Simulation summary

Q: What does r²SCAN+SOC give for ScHf2Cu3 [P4/mmm] (on the lattice of ScHf2Rh3)?
A: The electronic density of states near the Fermi level (within about 0.2 eV) is 1.067 states/eV per atom.

Q: What does DFT (r2SCAN) give for TiTaN2 [Pmmn, orthorhombic]?
A: The electronic density of states near the Fermi level (within about 0.2 eV) is 0.375 states/eV per atom.

Task: estimate the DFT-PBEsol result for PtIn2 [Fm-3m, cubic] (ε = +2.25% along [110], all other strain components zero).
Answer: electronic density of states near the Fermi level (within about 0.2 eV) 0.386 states/eV per atom, average electron speed at the Fermi level 11.14 10⁵ m/s, strain energy per atom 5.217 meV/atom and uniaxial stress σ (positive in tension) 3.303 GPa

Q: What does DFT-PBEsol give for CGeSi6 [R3m, rhombohedral]?
A: The electronic density of states near the Fermi level (within about 0.2 eV) is 0.065 states/eV per atom.